Calculated properties

HSE06 hybrid DFT gives a C atom occupying a N lattice site (C_N) in beta-Si3N4 (charge 0, spin 1/2, on the N site with 3 Si at a mean 1.73 Å, about C3h symmetry, nucleus: N with 3 Si at 1.73 to 1.74 Å, 2.88 Å from the atom with the most spin, mean of 6 alike) a principal component of A(¹⁴N) with the smallest absolute value of 1.39 MHz, a principal component of A(¹⁴N) with the second-largest magnitude of 1.43 MHz, a principal ¹⁴N hyperfine coupling constant of largest magnitude of 3.89 MHz and a core-polarization contribution to the ¹⁴N isotropic hyperfine coupling constant of -0.61 MHz.